According to GGA-PBEsol, hexagonal lanthanum sesquioxide (+1.5% uniaxial strain along [11-20]) has a strain energy Es of 0.996 meV/atom and an applied uniaxial stress (σ > 0 for tension) of 1.373 GPa.
At the HSE level, AlIn3P2AsSb (P1) (+1% uniaxial strain along [010]) shows a calculated band gap of 1.16 eV.
At the r2SCAN+rVV10 level, Ru5Ni intermetallic (P-6m2, No. 187) shows an atomic volume of 13.0 Å^3/atom.
According to HSE, MgScAgNi intermetallic (F-43m, No. 216) has a C44 of 36.17 GPa, a Poisson's ratio (Voigt–Reuss–Hill average) of 0.345, a longitudinal sound velocity vl (polycrystalline) of 4.713 km/s, a speed of sound (shear waves, polycrystal) of 2.295 km/s and a Debye temperature from elastic constants of 298.2 K.
At the LDA level, Cd6S2Te3Se (P1, No. 1) shows a hole effective mass mh* harmonically averaged over directions of 0.173 m_e.
According to r2SCAN+rVV10, YCo2Ni2Sn intermetallic (Cmmm, No. 65) has a density of states within about 0.4 eV of the Fermi energy of 0.776 states/eV per atom, a degree of spin polarisation around EF of -32.27 %, a largest atomic spin magnetic moment of 1.806 μB and a ΔH_mix relative to YNi4Sn (Cmmm) and YCo4Sn (Cmmm) of 61.62 meV/atom.
According to TPSS, Ca2Al4Se3S5 (P1, No. 1) (remark: doubtful: it includes the strain energy of another functional's geometry) has a formation energy per atom of -1.40 eV atom⁻¹.
According to HISS+SOC, TlCdRhCl6 (P312) (+1% biaxial strain in the (10-10) plane) has a calculated direct band gap of 4.040 eV, a strain energy Es of 0.543 meV/atom and a ⟨σ∥⟩ (tension positive) of 0.301 GPa.